Formula, Space group, System, Method, Remark, Result
initially clean diamond(100)-(2×1) with symmetric dimers after adsorption of 7.9 H atoms per nm², -, "reaction 1/2 H2(g) → H(surface), 1.01 nm² slab cell", HSE06//r2SCAN+rVV10, r2SCAN+rVV10 missed its lab check on metals; r2SCAN+rVV10's magnetism here may be an artefact, average reaction energy from zero to this coverage -2.11 eV; average reaction energy from 4.0 per nm² to this coverage -2.10 eV
CO on clean W(110), -, "undissociated, 0.88 molecules/nm²", vdW-DF2, the same calculation in r2SCAN+rVV10 missed its lab check, "adsorption energy, negative when adsorption is favourable -1.28 eV"
clean Ru(0001), -, "ordered monolayer of the carboxylic acid C13H26O2 (R-COOH → RCOO* + ½ H2, R = dodecyl), 4.54 molecules/nm², 2 per cell", optB88-vdW on rev-vdW-DF2 geometries, this kind of calculation missed its lab check; such changes were mostly too negative; noisy by about 0.05 eV, work function shift ΔΦ on coating -1.47 eV
monoclinic HfO2, -, "Au(Hf) center, total magnetic moment 0 μB for q = -3 and 1 μB for q = -4", DD-r2SCAN, it has rearranged away from the named sites; one charge is never the lowest (negative U), charge-state transition level (3-/4-) referenced to the VBM 5.95 eV; charge-state transition level (3-/4-) under the CBM 0.63 eV
orthorhombic SnNiSc, Pnma, "r2SCAN-relaxed structure, b < a < c", r2SCAN meta-GGA, -, ballistic conductance per unit area across the (111) plane 0.455 ×10¹⁵ S/m²
monoclinic ZrO2, -, "V(O) center, 4-coordinate O site, mean O–Zr bond length 2.21 Å, spin-only moments 1 μB (charge +1) and 0 μB (charge 0), charge +1 in a higher-lying local minimum", r2SCAN meta-GGA, this method missed its lab check, charge-state transition level (1+/0) referenced to the VBM 2.93 eV; charge-state transition level (1+/0) under the CBM 1.22 eV
antiparallel bilayer of HfSe2 on GaSe midway between AbbA BaC and AbbA CbA stacking, -, "atomic planes listed from the bottom, A/B/C for anions, layers strained to share one in-plane unit cell", DFT-LDA, not checked against measurements, "relative energy ΔE referenced to AbbA BaC stacking 3.56 meV per unit cell; van der Waals gap (distance between facing atomic planes) 3.130 angstrom; Δφ (electrostatic potential in vacuum, above minus below) -78.8 mV"
Al(N(CH3)2)2* + TaF5* → Al(N(CH3)2)2F* + TaF4* on the Al-terminated Al3Ta(110) surface, -, -, harmonic transition-state theory on optB88-vdW//rev-vdW-DF2, the same calculation in rev-vdW-DF2 missed its lab check on barriers, "log10 of the forward rate constant in site⁻¹ s⁻¹ at 200 °C and unit coverages 11.7; log10 of the forward rate constant in site⁻¹ s⁻¹ at 300 °C and unit coverages 11.9; log10 of the forward rate constant in site⁻¹ s⁻¹ at 400 °C and unit coverages 12.0; log10 of the reverse rate constant in s⁻¹ at 300 °C, per site at unit coverages 4.0"
isolated neutral Li–Al diatomic system, -, "lowest state found, referenced to the free atoms", scalar-relativistic LDA, not checked against measurements, interaction energy at a separation of 2 Å -0.155 eV; interaction energy at a separation of 2.2 Å -0.714 eV
gas-phase reaction In(OEt)3 → In(OEt)2 + OEt, -, -, a collision-limit estimate on PBE0-D3(BJ), not checked against measurements, log₁₀ of the upper-bound high-pressure-limit rate coefficient in s⁻¹ at 200 °C -9.0; log₁₀ of the upper-bound high-pressure-limit rate coefficient in s⁻¹ at 300 °C -3.9; log₁₀ of the upper-bound high-pressure-limit rate coefficient in s⁻¹ at 400 °C -0.3
"near-interface V_O, a-Al2O3 on bixbyite In2O3(001)", -, "1.9 Å into the amorphous Al2O3 from interface 1, at a site bonded to 3 Al, Fermi level at the VBM of bixbyite In2O3, against O2 molecules", r2SCAN meta-GGA, one site in one model; includes a wider rearrangement of the stack; not converged with the cell's size; a lower structure may be missing; not checked against measurements, ΔHf (q = +2) -1.03 eV
beta-Ga2O3, -, "As(O) center, Wyckoff letter i, multiplicity 4, first shell of 3 Ga, mean neighbour distance 1.87 Å, atoms exchanged with the pure elements", rev-vdW-DF2 with HSE06 band edges, an unsure finite-size correction; not checked against measurements, E_form (EF at midgap) 5.73 eV; ground-state defect charge for EF − EV = Eg/2 5 e
TaI5 + SiH4 → Ta(SiH3)I4 + HI silylation transition state in the gas phase, -, singlet PES, ωB97X-D3(BJ), -, length of the Ta-I bond being cleaved 3.66 angstrom; Mayer bond order of the scissile tantalum–iodine bond 0.25; length of the H-Si bond being cleaved 2.14 angstrom; Mayer bond order of the scissile hydrogen–silicon bond 0.06; forming Ta–Si bond length 2.64 angstrom; forming-bond Ta-Si Mayer BO 0.90
V_O in low-density a-InGaZnO4 (5.53 g/cm³), -, "168-atom supercell, sample 3", DD-PBE0 + transition-state theory with r2SCAN prefactors, a learned potential made the glass; not checked against measurements; corrected for the glass's own relaxation, "log₁₀(D / cm² s⁻¹) at 100 °C for EF = E_CBM, including trapping at q = 0 -27.3; log₁₀(D / cm² s⁻¹) at 200 °C for EF = E_CBM, including trapping at q = 0 -21.5; log₁₀(D / cm² s⁻¹) at 300 °C for EF = E_CBM, including trapping at q = 0 -17.7; log₁₀(D / cm² s⁻¹) at 400 °C for EF = E_CBM, including trapping at q = 0 -14.9"
an isolated pair of neutral Sc and Zr atoms, -, lowest electronic state found, scalar-relativistic r2SCAN, -, energy of the second-lowest electron configuration found relative to the lowest at r = 1 Å 0.29 eV; energy of the second-lowest electron configuration found relative to the lowest at r = 1.1 Å 0.60 eV; energy of the second-lowest electron configuration found relative to the lowest at r = 1.2 Å 0.07 eV; energy of the second-lowest electron configuration found relative to the lowest at r = 1.3 Å 0.29 eV; energy of the second-lowest electron configuration found relative to the lowest at r = 1.4 Å 0.18 eV; energy of the second-lowest electron configuration found relative to the lowest at r = 1.5 Å 0.07 eV
halite-type ZnO with magnesium replacing 25% of the host cations, -, "fully relaxed Zn36Mg12O48 supercell, one special quasi-random structure", HSE06 on r2SCAN+rVV10 geometries, the same calculation in r2SCAN+rVV10 missed its lab check, energy relative to the wurtzite phase 153.1 meV per formula unit
H3O⁺-mediated hydrolytic rupture of the Hf–N bond of the oxidized hafnium nitride surface model Hf(OH)3-NHHf(OH)3 in aqueous acid, -, hydrolysis in 1 M etchant with 3 extra explicit solvent waters, B3LYP-D4/C-PCM, "this method missed its lab check; rough, as its top isn't a saddle; the metal has fewer neighbors than in many solids, so may react far more easily than its film; the metal may hold too few waters; ωB97M-V's barriers on metals are below measured ones; forms with a further bridge, which can be much lower, were left out", increase in Gibbs energy at 25 °C across the pair of points setting the barrier in ωB97M-V 42.4 kJ/mol
gas-phase dissociative electron attachment e⁻ + VO(OMe) → V(OMe)⁻ + O, -, -, r2SCAN-D4//ωB97X-D3(BJ), not checked against measurements, thermodynamic threshold (T = 0 K) 5.96 eV
amorphous HfO2/amorphous Al2O3 heterostructure, -, Al atom (bonded to 4 O at 1.82 to 2.01 Å; 1.6 Å from the defect's centre; 1.9 Å into the amorphous Al2O3 from the interface) at an O vacancy (charge 0; 0.3 Å into the amorphous Al2O3 from the interface) in a stack, HSE06 hybrid DFT, one small model of the interface, ground-state IAO charge of Al 0.86 e
O interstitial in amorphous Ga-Zn-O (Ga:Zn = 5:1), -, "at a site where it rests at charge 0 as a peroxide ion, with O bonded to Ga at 1.84 Å, and O bonded to Ga at 1.87 Å, Ga at 1.93 Å", DD-PBE0, "a learned potential made the glass; not checked against measurements, and a related check on crystals missed; a single hole may be bound too weakly; one site in one model; a lower form of another sort isn't counted", effective correlation energy U -0.74 eV
short-circuited CoSi2(001)/Hf0.5Zr0.5O2(001)/CoSi2(001) capacitor with a ferroelectric Pca2_1 film and Si-terminated electrodes, -, "cation-ordered alloy, 12 cation planes thick, fluorite-structured CoSi2 coherently strained to the film, sharp interfaces, no domain walls, polarization with respect to cubic fluorite", TASK on r2SCAN+rVV10 geometries, the same calculation in r2SCAN+rVV10 missed its lab check; the electrode is strained by up to 5.1%; includes any change in the interface's bonding, change in electron Schottky barrier height on polarization reversal (P away from minus toward the electrode) -0.01 eV
amorphous Al2O3 with 7.2 OH per 100 Å² of surface, -, "reaction O-H* + AlMe2(OiPr) → O-AlMe(OiPr)* + CH4 (AlMe2(OiPr) = isopropoxodimethylaluminium) at a full inhibitor layer of acetylacetone (enol) (bound by Hacac + OH* → C5H7O2* + H2O; 3.6 per nm²), 1.11 nm² supercell, gas pressure 10 Pa", transition-state theory on optB88-vdW//r2SCAN+rVV10, not checked against measurements; one patch of a glass that a learned potential made; the slab has a lower form; with estimated vibrations, "Arrhenius activation energy of the reaction from the adsorbed state at 250 °C 1.60 eV; log10 k_fwd (k_fwd in s⁻¹, adsorbed reactant) at 250 °C -2.4; log10(k_−1/s⁻¹) for the reverse step at 250 °C -5.3; log10 γ (γ = reaction probability per collision) at 250 °C -7.5"
EtCOOH adsorbed on β-Si3N4(0001) with 6.0 NH2 and 6.0 NH per nm², -, "undissociated, 0.67 molecules/nm²", r2SCAN+rVV10, -, net charge of the adsorbed species by Bader partitioning -0.11 e; E_vac(after adsorption) − E_vac(before adsorption) 0.41 eV
second transition state in the aqueous oxidation of the Si-H bond of SiH(SiH3)2-H (a cluster model of silicon) by H2O2 with F⁻, -, "3 further explicit waters, etchant at 1 mol/L, its parts already together, multistep oxidation; at this point: H-O forms, Si-H breaks, O-O breaks and H transfer", B3LYP-D4/C-PCM, -, silicon–hydrogen separation along the bond to the leaving group 1.659 angstrom; abs(ν_imag) 729 cm⁻¹